formula	space group	system	method	E_g (PBEsol) [eV]
K2BaSiO4	I4/mcm	compare: mixture	PBEsol	2.18
chromium(III) arsenate	I4₁md	compare: structure	PBEsol	0.00